Relaxed structures from a DFT study of Be on Co's site in Co (Fm-3m)

They can include metastable forms and reference structures, such as a clean host or a free molecule. Learned potentials proposed many of the starting structures, and made any amorphous part.

A periodic cell (BeCo107, net moment 181.1 μB), relaxed in RPBE:
108
Lattice="0 -10.6665 0 -10.6665 0 0 0 0 -10.6665" pbc="T T T"
Co 0 -10.654 -10.654
Co -8.902 -8.889 -10.654
Co -5.333 -8.889 -10.662
Co -1.765 -8.889 -10.654
Co 0 -7.124 -10.654
Co -5.333 -5.335 -10.664
Co -7.113 -3.555 -10.664
Co -3.553 -3.555 -10.664
Co 0 -3.555 -10.662
Co -5.333 -1.776 -10.664
Co -8.902 -10.654 -8.889
Co -5.333 -10.662 -8.889
Co -1.765 -10.654 -8.889
Co -7.115 -8.889 -8.889
Co -3.551 -8.889 -8.889
Be 0 -8.889 -8.889
Co -8.902 -7.124 -8.889
Co -5.333 -7.115 -8.889
Co -1.765 -7.124 -8.889
Co -7.121 -5.344 -8.889
Co -3.545 -5.344 -8.889
Co 0 -5.338 -8.889
Co -8.893 -3.555 -8.889
Co -5.333 -3.555 -8.889
Co -1.774 -3.555 -8.889
Co -7.121 -1.767 -8.889
Co -3.545 -1.767 -8.889
Co 0 -1.773 -8.889
Co 0 -10.654 -7.124
Co -8.902 -8.889 -7.124
Co -5.333 -8.889 -7.115
Co -1.765 -8.889 -7.124
Co -7.112 -7.112 -7.112
Co -3.554 -7.112 -7.112
Co 0 -7.124 -7.124
Co -8.889 -5.334 -7.112
Co -5.333 -5.335 -7.113
Co -1.777 -5.334 -7.112
Co -7.113 -3.555 -7.113
Co -3.553 -3.555 -7.113
Co 0 -3.555 -7.115
Co -8.889 -1.777 -7.112
Co -5.333 -1.776 -7.113
Co -1.777 -1.777 -7.112
Co -7.112 0.001 -7.112
Co -3.554 0.001 -7.112
Co -5.333 -10.664 -5.335
Co -7.121 -8.889 -5.344
Co -3.545 -8.889 -5.344
Co 0 -8.889 -5.338
Co -8.889 -7.112 -5.334
Co -5.333 -7.113 -5.335
Co -1.777 -7.112 -5.334
Co -7.112 -5.334 -5.334
Co -3.555 -5.334 -5.334
Co 0 -5.344 -5.344
Co -8.891 -3.555 -5.335
Co -5.333 -3.555 -5.337
Co -1.776 -3.555 -5.335
Co -7.112 -1.777 -5.334
Co -3.555 -1.777 -5.334
Co 0 -1.767 -5.344
Co -8.889 0.001 -5.334
Co -1.777 0.001 -5.334
Co -7.113 -10.664 -3.555
Co -3.553 -10.664 -3.555
Co 0 -10.662 -3.555
Co -8.893 -8.889 -3.555
Co -5.333 -8.889 -3.555
Co -1.774 -8.889 -3.555
Co -7.113 -7.113 -3.555
Co -3.553 -7.113 -3.555
Co 0 -7.115 -3.555
Co -8.891 -5.335 -3.555
Co -5.333 -5.337 -3.555
Co -1.776 -5.335 -3.555
Co -7.115 -3.555 -3.555
Co -3.551 -3.555 -3.555
Co 0 -3.555 -3.555
Co -8.891 -1.776 -3.555
Co -5.333 -1.774 -3.555
Co -1.776 -1.776 -3.555
Co -5.333 -10.664 -1.776
Co -7.121 -8.889 -1.767
Co -3.545 -8.889 -1.767
Co 0 -8.889 -1.773
Co -8.889 -7.112 -1.777
Co -5.333 -7.113 -1.776
Co -1.777 -7.112 -1.777
Co -7.112 -5.334 -1.777
Co -3.555 -5.334 -1.777
Co 0 -5.344 -1.767
Co -8.891 -3.555 -1.776
Co -5.333 -3.555 -1.774
Co -1.776 -3.555 -1.776
Co -7.112 -1.777 -1.777
Co -3.555 -1.777 -1.777
Co 0 -1.767 -1.767
Co -8.889 0.001 -1.777
Co -1.777 0.001 -1.777
Co -7.112 -7.112 0.001
Co -3.554 -7.112 0.001
Co -8.889 -5.334 0.001
Co -1.777 -5.334 0.001
Co -8.889 -1.777 0.001
Co -1.777 -1.777 0.001
Co -7.112 0.001 0.001
Co -3.554 0.001 0.001

A periodic cell (BeCo107, net moment 171.8 μB), relaxed in PBEsol:
108
Lattice="0 -10.3999 0 -10.3999 0 0 0 0 -10.3999" pbc="T T T"
Co 0 -10.39 -10.39
Co -8.677 -8.667 -10.39
Co -5.2 -8.667 -10.396
Co -1.723 -8.667 -10.39
Co 0 -6.944 -10.39
Co -5.2 -5.202 -10.398
Co -6.935 -3.467 -10.398
Co -3.465 -3.467 -10.398
Co 0 -3.467 -10.396
Co -5.2 -1.732 -10.398
Co -8.677 -10.39 -8.667
Co -5.2 -10.396 -8.667
Co -1.723 -10.39 -8.667
Co -6.938 -8.667 -8.667
Co -3.461 -8.667 -8.667
Be 0 -8.667 -8.667
Co -8.677 -6.944 -8.667
Co -5.2 -6.937 -8.667
Co -1.723 -6.944 -8.667
Co -6.943 -5.21 -8.667
Co -3.457 -5.21 -8.667
Co 0 -5.205 -8.667
Co -8.67 -3.467 -8.667
Co -5.2 -3.467 -8.667
Co -1.729 -3.467 -8.667
Co -6.943 -1.724 -8.667
Co -3.457 -1.724 -8.667
Co 0 -1.728 -8.667
Co 0 -10.39 -6.944
Co -8.677 -8.667 -6.944
Co -5.2 -8.667 -6.937
Co -1.723 -8.667 -6.944
Co -6.934 -6.934 -6.934
Co -3.465 -6.934 -6.934
Co 0 -6.944 -6.944
Co -8.667 -5.201 -6.934
Co -5.2 -5.202 -6.935
Co -1.733 -5.201 -6.934
Co -6.935 -3.467 -6.935
Co -3.465 -3.467 -6.935
Co 0 -3.467 -6.937
Co -8.667 -1.732 -6.934
Co -5.2 -1.732 -6.935
Co -1.733 -1.732 -6.934
Co -6.934 0.001 -6.934
Co -3.465 0.001 -6.934
Co -5.2 -10.398 -5.202
Co -6.943 -8.667 -5.21
Co -3.457 -8.667 -5.21
Co 0 -8.667 -5.205
Co -8.667 -6.934 -5.201
Co -5.2 -6.935 -5.202
Co -1.733 -6.934 -5.201
Co -6.934 -5.2 -5.2
Co -3.466 -5.2 -5.2
Co 0 -5.21 -5.21
Co -8.669 -3.467 -5.202
Co -5.2 -3.467 -5.204
Co -1.731 -3.467 -5.202
Co -6.934 -1.733 -5.2
Co -3.466 -1.733 -5.2
Co 0 -1.724 -5.21
Co -8.667 0.001 -5.201
Co -1.733 0.001 -5.201
Co -6.935 -10.398 -3.467
Co -3.465 -10.398 -3.467
Co 0 -10.396 -3.467
Co -8.67 -8.667 -3.467
Co -5.2 -8.667 -3.467
Co -1.729 -8.667 -3.467
Co -6.935 -6.935 -3.467
Co -3.465 -6.935 -3.467
Co 0 -6.937 -3.467
Co -8.669 -5.202 -3.467
Co -5.2 -5.204 -3.467
Co -1.731 -5.202 -3.467
Co -6.937 -3.467 -3.467
Co -3.462 -3.467 -3.467
Co 0 -3.467 -3.467
Co -8.669 -1.732 -3.467
Co -5.2 -1.729 -3.467
Co -1.731 -1.732 -3.467
Co -5.2 -10.398 -1.732
Co -6.943 -8.667 -1.724
Co -3.457 -8.667 -1.724
Co 0 -8.667 -1.728
Co -8.667 -6.934 -1.732
Co -5.2 -6.935 -1.732
Co -1.733 -6.934 -1.732
Co -6.934 -5.2 -1.733
Co -3.466 -5.2 -1.733
Co 0 -5.21 -1.724
Co -8.669 -3.467 -1.732
Co -5.2 -3.467 -1.729
Co -1.731 -3.467 -1.732
Co -6.934 -1.733 -1.733
Co -3.466 -1.733 -1.733
Co 0 -1.724 -1.724
Co -8.667 0.001 -1.732
Co -1.733 0.001 -1.732
Co -6.934 -6.934 0.001
Co -3.465 -6.934 0.001
Co -8.667 -5.201 0.001
Co -1.733 -5.201 0.001
Co -8.667 -1.732 0.001
Co -1.733 -1.732 0.001
Co -6.934 0.001 0.001
Co -3.465 0.001 0.001
